First-principles data

Within PBEsol, Nb6Mo in C2/m is found to have a lowest q = 0 optical phonon frequency ν_opt (minus sign if imaginary) of 100.1 cm⁻¹. Within CHGNet 0.3.0 (machine-learned potential), Co2HfSi2 in I4/mmm, no. 139 ((100) plane strained biaxially by +1.5%, remaining dimensions unchanged) (remark: without LO-TO splitting) is found to have a highest Γ-point phonon frequency of 355 cm⁻¹. Within PBEsol, IrRhZnAl in F-43m, no. 216 is found to have a bulk elastic modulus of 226 GPa. Within PBEsol, hcp Ag in P63/mmc, no. 194 (strained +2.25% in shear between [11-20] and [0001]) (remark: without LO-TO splitting) is found to have a highest Γ-point phonon frequency of 173 cm⁻¹. PtZnAg2 in P4mm, no. 99 was studied in HSE06 (remark: doubtful: it includes the strain energy of another functional's geometry), where its formation enthalpy equals -0.2 eV per atom. Within SevenNet-l3i5 (machine-learned potential), Hf2N2O in I4/mmm, no. 139 is found to have an atomic volume of 17 Å³/atom. Ba3Cd3SbAs2H3 in R3 was studied in PBEsol, where its atomic volume equals 23 Å³/atom. Within r2SCAN, K3RbBeSb2 in R3m, no. 160 is found to have a calculated E_gap of 1.5 eV. CaCN2 in C2/m, no. 12 was studied in HSE06, where its calculated E_gap equals 4.9 eV. Within PBEsol, Mn5Fe in P-62m, no. 189 is found to have a c33 of 597.8 GPa, a c44 of 151.4 GPa, a Poisson's ratio from the Hill-averaged bulk and shear moduli of 0.293, a polycrystalline longitudinal elastic wave velocity vl of 7.595 km s⁻¹, a transverse elastic wave velocity in the polycrystal of 4.112 km s⁻¹ and an elastic Debye temperature θD of 629.4 K. Within r2SCAN, Ca4SeSF4 in C2/m, no. 12 is found to have a density ρ of 3.231 g cm⁻³, an average distance from each atom to its closest neighbor of 2.432 Å, an a-axis length of 14.82 Å, a unit-cell parameter b of 3.959 Å, a lattice parameter c of 6.861 Å and a β (conventional cell) of 117.6 °. BaRu2Sb2 in I4/mmm was studied in r2SCAN, where its formation enthalpy equals -0.5 eV per atom.